Compound & Case & Method & Remark & Average BEC of Sr along a [e] & Average Z*bb(Sr) [e] & Born effective charge along c averaged over all Sr ions [e] & Average BEC of Hf along a [e] & Average Z*bb(Hf) [e] & Born effective charge along c averaged over all Hf ions [e] \\
\hline
Zr-site-substituted SrZrO3 in the perovskite structure (2 Hf per 8 f.u.) & single SQS, zero stress, space group P21/m, pseudocubic axes a ≤ b ≤ c & PBEsol on r²SCAN+rVV10 geometries & not checked against measurements & 2.46 & 2.52 & 2.52 & 5.71 & 5.92 & 5.81 \\